r2SCAN run on CaYNi2In4 [Amm2] finished: K_0 = 77 GPa
r2SCAN+rVV10 run on MgZrSe3 [P2_1/m] finished: K_0 = 49 GPa
r2SCAN run on Mg5PdAu4 [P4/mmm] finished: K_0 = 95 GPa
r2SCAN+rVV10 run on Rb2AgVS4 [Fddd] finished: K_0 = 22 GPa
r2SCAN run on Zr3Zn2Al4 [C2/m] finished: K_0 = 116 GPa
r2SCAN run on Mg2MnTiN4 [P2/m] finished: K_0 = 216 GPa
r2SCAN run on Sm2ReO5 [P4/n] finished: K_0 = 147 GPa
r2SCAN run on Zr5S8 [C2/m] finished: K_0 = 69 GPa